formula & space group & system & theory & remark & result \\
\hline
gas-phase ion-pair formation e⁻ + GeH3(NHMe) → GeH2(NHMe)⁺ + H⁻ + e⁻ & - & - & B2GP-PLYP-D3(BJ)//ωB97X-D3(BJ) & not checked against measurements & thermochemical onset at 0 K 9.35 eV \\
clean Ru(0001) surface & - & reaction HfCl4 → HfCl3* + Cl* at a full inhibitor layer of diethyl sulfide (bound by Et2S → C2H5S* + C2H5*; 2.5 per nm²), in-plane cell area 1.57 nm² & optB88-vdW//r2SCAN+rVV10 & not checked against measurements; the inhibitors move aside, over an unknown barrier & apparent activation energy relative to the separated reactants -0.86 eV; activation energy E$_{a}$ referenced to the adsorbed state 0.71 eV; transition-state destabilization by the inhibitor (positive if raised), inhibited minus uninhibited surface at their respective best sites 1.38 eV; ΔE, separated reactants → adsorbed products -0.91 eV \\
bare Mo(110) & - & I atom (bonded to 3 Mo of the surface; one of 2 alike) of reacted SiH2I2 (split into Si (on Mo), 2 × H (on Mo) and 2 × I (on Mo)), coverage 0.89 per nm² & r2SCAN ΔSCF on r2SCAN+rVV10 geometries & not checked against measurements; other products may be lower & I 3d5/2 core-level shift (CLS) from I bound to Si in gas-phase SiH$_{2}$I$_{2}$ after conversion to the vacuum scale by adding the adsorbate-free surface's work function -1.81 eV; initial-state I 3d5/2 chemical shift referenced to Si-bonded I in the free SiH$_{2}$I$_{2}$ molecule, after adding the surface's pre-adsorption work function 1.09 eV; final-state relaxation contribution to the I 3d5/2 chemical shift from iodine bonded to silicon in the free SiH$_{2}$I$_{2}$ molecule, vacuum-referenced by adding the adsorbate-free surface's work function -2.90 eV \\
the aqueous cleavage of the Si-F bond of Si(OSiH3)3-F (a cluster model of fluorinated SiO2) by acid hydrolysis with H3O⁺ & - & 3 further explicit waters, etchant at 1 mol/L, associative path & ωB97M-V/C-PCM//B3LYP-D4 & this method missed its lab check; the change with temperature is unreliable; probably too high, as the hydronium must stay beside the bond & log10 of the per-bond transition state theory rate in s⁻¹ at 80 °C in 1 M etchant -6.7; log10 of the per-bond transition state theory rate in s⁻¹ at 160 °C in 1 M etchant -5.1 \\
amorphous InZnO_x (In/Zn = 1/1) & - & O atom (bonded to 3 In and 1 Zn at 2.13 to 2.19 Å), melt-quench model no. 1, without defects & r2SCAN with semicore states & such values missed their lab check; a learned potential made the glass & nuclear quadrupole coupling constant C_Q of ¹⁷O 2.91 MHz \\
aqueous conversion of [In(C6H6O7)(H2O)4]⁺ (pentagonal bipyramidal, singlet, ligand bound by 1 alcohol OH and 2 carboxyl O, protonated at carboxyl O and coordinated alcohol O) to [In(C6H6O7)(H2O)6]⁺ (pentagonal bipyramidal, singlet, ligand bound by 1 carboxyl O, protonated at alcohol O and carboxyl O) & - & balanced by liquid water; ligand, in any protonation state: citrate & r2SCAN-D4/SMD//B3LYP-D4 with no outer waters & not checked against measurements & ΔG° at 25 °C 4.6 kJ/mol \\
Co(CO) adsorbed on Al/Co-terminated CoAl(110) & - & - & rev-vdW-DF2 & this method missed its lab check & energy of formation from Co(s), CH$_{4}$(g), H$_{2}$O(g) and H$_{2}$(g) 1.94 eV \\
silicon & Fd-3m, cubic & Si primary knock-on atom (PKA), struck atom bonded to 4 Si, 35.7 eV transferred, single event, 144 atoms per cell, 0 K, initial momentum along [-1 -0.52 -0.09], 43° off the direction to a bonded atom, Si lying 3.7 Å downrange at a lateral offset of 1.2 Å & r2SCAN molecular dynamics & - & potential energy increase ΔU with respect to the ideal lattice after 3.62 fs 2.01 eV; potential energy increase ΔU with respect to the ideal lattice after 5.11 fs 3.69 eV; potential energy increase ΔU with respect to the ideal lattice after 7.42 fs 6.14 eV; potential energy increase ΔU with respect to the ideal lattice after 11.48 fs 6.78 eV; potential energy increase ΔU with respect to the ideal lattice after 16.51 fs 8.58 eV; potential energy increase ΔU with respect to the ideal lattice after 24.59 fs 20.85 eV \\